Computed values

Calculations on a Si dangling bond (backed by three Si, a centre of the Pb family) near the interface of Si(001) surface covered with SiO2 (0.9 Å into the Si from interface 1, total charge 0, reaction: Si-Cl + H2O → Si-OH + HCl) with DFT (r2SCAN) (remark: one path at one site in one model; not checked against measurements) yield an energy of the initial state with respect to a lone neutral passivated site and a free H2O molecule of -0.17 eV and an energy of the transition state with respect to a lone neutral passivated site and a free H2O molecule of 1.37 eV.